Calculated properties

compound; symmetry; system; theory; remark; result
ZrAuGa2; P4/mmm; -; PBEsol; -; Debye temperature derived from elastic moduli 298.8 K
HfTaNi6; P-6m2; -; r2SCAN; -; mean density of states in a window of roughly ±0.2 eV centred on EF 0.427 states/eV per atom
SrZnAg; P-6m2; -; PBEsol; -; heat of formation -0.24 eV atom⁻¹
NbGaBr6; R-3; -; r2SCAN; -; heat of formation -1.02 eV atom⁻¹
ordered Hf0.2Zr0.8S0.6Se1.4; P3m1; ε_[11-20] = +3%, uniaxial; CHGNet 0.3.0+D3(BJ) (machine-learned potential); without LO-TO splitting; ω_max(Γ) 286 cm-1
ordered MgS0.2Se0.8; I4/mmm; -0.75% (001) biaxial strain; PBEsol; -; static relative permittivity 17.0
GdVO4; P4/nbm; ε_[110] = -3%, uniaxial; PBEsol; -; magnetization M 1.17 Bohr magnetons per atom
ZrSn2Te6; R-3; -; SCAN+rVV10; -; calculated bandgap 0.00 eV
BaTiO3; P21/m; -; PBEsol+DMFT; -; "largest screened d-shell local moment in the paramagnetic phase 0.034 Bohr magnetons; maximum short-time (τ = 0) d-shell moment 1.208 Bohr magnetons"
AuInSn2; P4/mmm; -; N12; -; bulk modulus 58 GPa
C16 Zr2Ni; I4/mcm; -; PBEsol+DMFT; -; "largest screened d-shell local moment in the paramagnetic phase 0.047 Bohr magnetons; maximum short-time (τ = 0) d-shell moment 1.039 Bohr magnetons; QP mass enhancement 1.049"
ordered Ba0.5Ca0.5AgSn; Imm2; -1.5% (100) biaxial strain; HSE06; -; "mean density of states in a window of roughly ±0.2 eV centred on EF 0.220 states/eV per atom; total energy per atom referenced to zero strain 3.268 meV per atom; mean biaxial stress (tension positive) -1.267 GPa"